[r2SCAN] Y2RhCuAl4 (Amm2, orthorhombic): plasma energy ħω_p = 3.60 eV, √⟨v_F²⟩ = 4.82 ×10⁵ m/s, resistivity–mean free path product (ρλ) = 19.9 ×10⁻¹⁶ Ω m², minimum plasma frequency = 2.52 eV, largest principal plasma frequency = 4.74 eV, best-axis ρλ = 11.9 ×10⁻¹⁶ Ω m²
[r2SCAN] V3MnGa (C2/m): 3d-projected electron count per V site in the occupied bands = 4.0, E_F-referenced center of mass of the occupied V 3d partial DOS = -1.54 eV, 3d-projected electron count per Mn site in the occupied bands = 5.7, E_F-referenced center of mass of the occupied Mn 3d partial DOS = -2.47 eV, 4s-projected electron count per Ga site in the occupied bands = 1.2, E_F-referenced center of mass of the occupied Ga 4s partial DOS = -7.21 eV
[r2SCAN] UPdSi (Pnma, orthorhombic): 6d-projected local density of states at the Fermi level per eV per uranium atom = 0.34, 5f-projected local density of states at the Fermi level per eV per uranium atom = 1.39, 4d-projected local density of states at the Fermi level per eV per palladium atom = 0.17, 3p-projected local density of states at the Fermi level per eV per silicon atom = 0.26
[r2SCAN] Ag3SnSb (P21/m): nearest-neighbour Ag–Sb distance = 2.86 Å, nearest-neighbour Ag–Sn distance = 2.89 Å
[r2SCAN] CdIrAsO6 (P-31c, trigonal): mean Ir spin magnetic moment including the spin polarization it induces = 1.94 μ_B
[r2SCAN+U] LiCr(PO4)F (P-1): electron effective mass m* = 2.90 mₑ
[r2SCAN] Sr2Ru3O8 (C2/m, monoclinic): electron mass 5° off the c-axis = 4.1 mₑ, m_e* along b = 20 mₑ, electron effective mass at 5° from the normal to the bc plane = 21 mₑ
[r2SCAN] Ag3InAl (P21/c, monoclinic): enthalpy of formation = 0.01 eV atom⁻¹
[r2SCAN] Ga7Sn (Fm-3m, cubic), recoil-free γ-ray resonance absorption by tin-119: chemical isomer shift of tin relative to SnO2 or CaSnO3 = 2.59 mm/s, electric quadrupole splitting at the tin nucleus = 0.00 mm/s
[HSE06] TlAgScCl6 (C2, monoclinic): computed minimum direct band gap = 1.18 eV, computed electronic band gap E_g with SOC included = 1.10 eV
[r2SCAN] Ca4AgAuN2 (Amm2): incompressibility = 60 GPa
[r2SCAN+U] LiIn2CrF6 (Fm-3m, cubic): hull distance = 61 meV/atom, ρ_calc = 4.86 g/cm3